Compound, Method, Remark, Segregation energy from its most stable site in bulk Rh (negative if bound) [eV]
S diffusion along the Σ5 (001) twist grain boundary in fcc Rh, DFT-r2SCAN, this method missed its lab check, -1.36